Calculated properties

Zn₂MgSr [R-3m, No. 166], (11-20) slab, 4.6 Å film
functional: LDA
surface energy: 1.0 J/m²

ZnSr₂O₂I₂ [I4/mmm, No. 139]
functional: MACE-MPA-0+D3(BJ) (machine-learned potential)
formation energy: -2.2 eV per atom